Simulation summary

La2Pt4InPb3 (P-4m2) (lattice parameters set to La2Pt4InSn3 values) was studied in DFT-r2SCAN (remark: doubtful), where its density of electronic states g(E) within roughly 0.2 eV on either side of the Fermi level equals 0.483 states/eV per atom.